{"compound": "HfRh6Ga", "space_group": "P4/mmm, tetragonal", "method": "HSE03", "calculated band gap Eg [eV]": 0.0}
{"compound": "BaSrAg2S2Se", "space_group": "Cm", "system": "at 3 GPa", "method": "HSE06", "calculated band gap Eg [eV]": 1.9}